{"formula": "Ba2AlNpTe5", "sg": "#36", "xc": "r2SCAN+rVV10", "mean Bader basin volume (Ba) [Å³]": 28.5, "mean Bader basin volume (Al) [Å³]": 9.1, "mean Bader basin volume (Np) [Å³]": 23.9, "mean Bader basin volume (Te) [Å³]": 47.1}
{"formula": "Pd2GeO6", "sg": "#58", "xc": "r2SCAN", "mean Bader basin volume (Pd) [Å³]": 11.0, "mean Bader basin volume (Ge) [Å³]": 6.2, "mean Bader basin volume (O) [Å³]": 10.9}
{"formula": "MnTiO3", "sg": "#62", "xc": "r2SCAN+U", "mean Bader basin volume (Mn) [Å³]": 9.8, "mean Bader basin volume (Ti) [Å³]": 6.7, "mean Bader basin volume (O) [Å³]": 11.8}
{"formula": "Sc2HfGaC", "sg": "#123", "xc": "r2SCAN", "mean Bader basin volume (Sc) [Å³]": 11.4, "mean Bader basin volume (Hf) [Å³]": 16.9, "mean Bader basin volume (Ga) [Å³]": 32.2, "mean Bader basin volume (C) [Å³]": 15.8}
{"formula": "Sc3Ag2Zn9", "sg": "#71", "xc": "r2SCAN", "mean Bader basin volume (Sc) [Å³]": 12.5, "mean Bader basin volume (Ag) [Å³]": 20.2, "mean Bader basin volume (Zn) [Å³]": 17.1}
{"formula": "MoRhP2", "sg": "#194", "xc": "r2SCAN", "mean Bader basin volume (Mo) [Å³]": 13.8, "mean Bader basin volume (Rh) [Å³]": 14.3, "mean Bader basin volume (P) [Å³]": 14.9}
{"formula": "La2ScCo9", "sg": "#166", "xc": "r2SCAN", "mean Bader basin volume (La) [Å³]": 19.6, "mean Bader basin volume (Sc) [Å³]": 11.5, "mean Bader basin volume (Co) [Å³]": 14.4}
{"formula": "C34H20", "sg": "#5", "xc": "r2SCAN+rVV10", "mean Bader basin volume (C) [Å³]": 12.3, "mean Bader basin volume (H) [Å³]": 6.5}